{"compound": "BaCaSn", "space_group": "P-62m, #189", "method": "r²SCAN", "5d-projected local density of states at the Fermi level per eV per barium atom": 0.010, "3d-projected local density of states at the Fermi level per eV per calcium atom": 0.008, "5s-projected local density of states at the Fermi level per eV per tin atom": 0.00, "5p-projected local density of states at the Fermi level per eV per tin atom": 0.017}
{"compound": "FeNiAl2", "space_group": "Fm-3m, #225", "method": "r²SCAN", "3d-projected local density of states at the Fermi level per eV per iron atom": 0.62, "3d-projected local density of states at the Fermi level per eV per nickel atom": 0.23, "3p-projected local density of states at the Fermi level per eV per aluminum atom": 0.12}